Computed values

Formula  Case  Theory  Shortest Ru-C bond distance [Å]  Longest Ru-C bond distance [Å]  Height above the topmost non-hydrogen atom of the adsorbate-free surface [Å]
hydroxylated (0001) surface of α-Al2O3 with a bridging OH density of 15.3 nm⁻²  Ru atom (in a molecule with no bond to the surface; bonded to 7 C) of intact adsorbed tricarbonyl(2,3-dimethylbutadiene)ruthenium, coverage 0.73 per nm²  r2SCAN+rVV10  1.91  2.22  4.8